{"formula": "SrPtAl2", "sg": "R-3m", "case": "(10-10) surface, 9.9 Å film", "xc": "PBEsol", "surface energy [J/m2]": 1.25}
{"formula": "tetragonal WSi", "sg": "P4/nmm", "case": "(110) facet, 11.2-Å-thick slab", "xc": "HISS", "computed band gap [eV]": 0.00}
{"formula": "tetragonal LaSc₃Zn₄", "sg": "P4/mmm", "case": "tantalum atom occupying a scandium lattice site (site 2 of 3), 1-in-12 replacement", "xc": "MS-B86bl", "density of states within about 0.4 eV of the Fermi level [states/eV per atom]": 0.848}
{"formula": "rhombohedral B₂PSb", "sg": "R3m", "case": "(112̄0) facet, 3.5-Å-thick slab", "xc": "LDA", "remark": "doubtful: it includes the strain energy of another functional's geometry", "surface energy [J/m2]": 1.13}
{"formula": "SnSb11", "sg": "P3m1", "xc": "r2SCAN", "density of states within about 0.4 eV of the Fermi level [states/eV per atom]": 0.235}
{"formula": "monoclinic KGeF₂Cl", "sg": "P2₁/m", "case": "(010) facet, 8.8-Å-thick slab", "xc": "r²SCAN+D3(BJ)", "ionization energy [eV]": 6.29}
{"formula": "NaSrBi", "case": "(101̄0)-cut slab, slab thickness of about 7 Å, indexed in the ordered cell, Sr atoms nearest the surface replaced with Ca", "xc": "GW (G0W0 from r²SCAN)", "computed smallest direct gap [eV]": 1.181}
{"formula": "cubic Pd₄Al", "sg": "P2₁3", "xc": "PBEsol", "volume [Å³/atom]": 14.4}
{"formula": "hexagonal TaN", "sg": "P6₃/mmc", "xc": "optB88-vdW", "computed band gap [eV]": 0.00, "measured": "TaN (ε, hexagonal, P-62m): band gap 0 eV (a metal, no gap)"}
{"formula": "rhombohedral RbSnCl₃", "sg": "R3̄", "case": "thallium atom occupying a tin lattice site, 12.5% Tl-doped", "xc": "PBEsol", "net spin moment of the cell [μB]": 0.998, "largest spin moment on one atom [μB]": 0.064}
{"formula": "Rh2ZnGe", "sg": "P4/mmm", "case": "(110) surface, 4.2 Å film", "xc": "r2SCAN", "density of states within about 0.2 eV of the Fermi level [states/eV per atom]": 0.625}
{"formula": "monoclinic Hg₈S₆TeSe", "sg": "Cm", "xc": "PET-MAD-S 1.6 (machine-learned potential)", "shear modulus (Hill average) [GPa]": 12.48, "Young's modulus (Hill average) [GPa]": 34.55, "highest zone-centre vibration of the computed cell [cm⁻¹]": 270.8, "energy of mixing from Hg4S3Te and Hg4S3Se in the Pm structure [meV/atom]": 0.630, "Poisson's ratio (Hill average)": 0.384, "longitudinal speed of sound in a polycrystal [km/s]": 2.968}